r²SCAN-D4//ωB97X-D3(BJ) predicts that the gas-phase dissociative ionization e⁻ + LaHEt2 → LaEt2⁺ + H + 2 e⁻ (remark: not checked against measurements) has a thermochemical threshold at 0 K of 7.54 eV.
CCSD(T)//ωB97X-D3(BJ) predicts that the gas-phase ion-pair formation e⁻ + GaMe(NMe3) → Ga(NMe3)⁺ + CH3⁻ + e⁻ (remark: not checked against measurements) has a thermochemical threshold at 0 K of 7.30 eV.
B2GP-PLYP-D3(BJ)//ωB97X-D3(BJ) gives dissociative electron capture by gaseous CF₃Br to give CF₂Br⁻ and atomic fluorine (remark: not checked against measurements) a thermochemical threshold at 0 K of 2.89 eV.
ωB97M-V//ωB97X-D3(BJ) predicts that the gas-phase ion-pair formation e⁻ + Pt(MeCp)Me → PtMe⁻ + MeCp⁺ + e⁻ (remark: not checked against measurements; a ground state's spin is unsure) has a thermochemical threshold at 0 K of 9.09 eV.
r²SCAN-D4//ωB97X-D3(BJ) gives the gas-phase dissociative ionization e⁻ + nPr → C3H6 + H⁺ + 2 e⁻ (parent molecule: propyl radical) (remark: not checked against measurements) a thermochemical threshold at 0 K of 15.19 eV.
r²SCAN-D4//ωB97X-D3(BJ) gives the gas-phase dissociative electron attachment e⁻ + EtCOMe → CH3CO⁻ + C2H5 (parent molecule: 2-butanone) (remark: not checked against measurements) a thermochemical threshold at 0 K of 2.96 eV.
B2GP-PLYP-D3(BJ)//ωB97X-D3(BJ) gives ion-pair production in the gas phase (e + GeClI → GeI⁺ + Cl⁻ + e) (remark: not checked against measurements) a thermochemical threshold at 0 K of 7.55 eV.
ωB97M-V//ωB97X-D3(BJ) predicts that the gas-phase ion-pair formation e⁻ + InMe(NEt2) → In(NEt2)⁺ + CH3⁻ + e⁻ (remark: not checked against measurements) has a thermochemical threshold at 0 K of 7.48 eV.